DFT results

We ran r²SCAN+rVV10 on antipolar orthorhombic (Pbca) ZrO2 with Si on 6.25% of the cation sites (clamped to the polar phase's (001) plane at -3% biaxial strain, in its own lowest orientation, one quasi-random Zr30Si2O64 cell) and found that its effective coordination number of Si is 4.7, its average length of bonds to Si is 1.758 Å, its effective coordination number of Zr is 6.7, its average length of bonds to Zr is 2.141 Å, its effective coordination number of O is 3.2 and its average length of bonds to O is 2.094 Å.
We ran DFT-r2SCAN on O2 as a molecular interstitial in an amorphous oxide with cation composition In:Ga = 1:1 (site: beside a void, form at q = 0: triplet O2, metal bonds: none on either O) (remark: a learned potential made the glass; not checked against measurements, and a related check on crystals missed; one site in one model) and found that its effective Hubbard correlation energy U of the defect is 0.16 eV.
We ran CCSD(T) with measured sublimation enthalpies on the reaction MoO2Cl2(g) + 2/3 NH3(g) → Mo(s) + 1/3 N2(g) + O2(g) + 2 HCl(g) and found that its reaction enthalpy ΔH at T = 298 K is 4.72 eV.
When an Cu atom dissolved interstitially in amorphous Y2O3 (q = +2, midgap Fermi level, mean over the most stable site in each supercell) is calculated with HSE06 on r²SCAN geometries (remark: not checked against measurements; a learned potential made the glass; the glass settled further in some cells), the dissolution energy with respect to a free Cu atom is -2.67 eV.
When methylsilane adsorbed on bare Si0.5Ge0.5(100), with buckled dimers (p(2×2)) (1.22 nm² cell) is calculated with optB88-vdW//r²SCAN+rVV10 (remark: not checked against measurements; one random arrangement of the alloy), the E_ads of the molecule (negative = bound) is -0.56 eV.
We ran DFT-r2SCAN on S_i in RuSi in Pm-3m, cubic (energetically preferred site, S with 2 Si and 4 Ru neighbors) and found that its S vibrational energy ħω (lowest of three modes, frozen host lattice) is 39 meV, its intermediate ħω of the three localized S modes in a rigid host lattice is 55 meV and its vibrational quantum hν of S in a rigid host (stiffest of three modes) is 58 meV.
We ran r²SCAN molecular dynamics on one impact of a neutral 42 eV Ar atom on (0001)-oriented graphite (incident along the normal, on a line that passes 0.08 Å from C at the top and 1.36 Å from C at the top, slab at 0 K) (remark: one trajectory, not a mean) and found that its kinetic energy of the retained atoms at the end of the 264 fs run is 13.15 eV, its change in potential energy ΔU at the end of the trajectory, t = 264 fs is 12.12 eV and its energy extracted by the damping forces emulating the rest of the solid over the whole 264 fs run is 10.53 eV.
We ran HSE06 + transition-state theory with a kT/h prefactor on a Si dangling bond (backed by two Si and one O) near the interface of HfO2/SiO2 on Si(001) (0.6 Å into the Si from interface 1, the upper (001) face of Si against SiO2, total charge 0, reaction: Si-H → bare Si + H in a nearby bond) (remark: one path at one site in one model; this method missed its lab check) and found that its base-10 logarithm of the zero-point-corrected forward rate in s⁻¹ at 125 °C is -25.4 and its base-10 logarithm of the zero-point-corrected forward rate in s⁻¹ at 400 °C is -9.5.